[r2SCAN+rVV10] Ge1 K1 Rb1 S3 in #12: E_hull = 0.0 meV/atom, E_coh = 3.63 eV/atom, volumetric mass density = 2.84 g/cm3
[r²SCAN] Hf6 In1 Mg1 in #123: average interband ε₂ between 800 and 2500 nm = 50